{"formula": "amorphous SiO2 with 4.1 OH per nm²", "case": "etch step (*O)2SiF2 + H(g) → (*O)SiHF2 + *O• (H• breaking the Si-O back bond, from the Si side; once the site has reacted with 1 HF), at a site with one Si that starts bonded to F at 1.57, F at 1.58, O at 1.60 and O at 1.61 Å, whose 1.61 Å bond breaks, 1.45 nm² cell", "xc": "transition-state theory on rev-vdW-DF2//r2SCAN+rVV10", "remark": "r2SCAN+rVV10 missed its lab check on barriers; a lower path may exist; one patch of a glass that a learned potential made; one site of one small amorphous model; semilocal DFT tends to lower or remove radicals' barriers; the saddle may be that of another motion; the surface is metastable, as it has a lower form", "log10 of the forward rate per vacant site (s⁻¹) from the gas at a reactant partial pressure of 1 Torr and 25 °C": -26.8, "log10 of the forward rate per vacant site (s⁻¹) from the gas at a reactant partial pressure of 1 Torr and 250 °C": -13.1, "log10 of the forward rate per vacant site (s⁻¹) from the gas at a reactant partial pressure of 1 Torr and 600 °C": -5.9}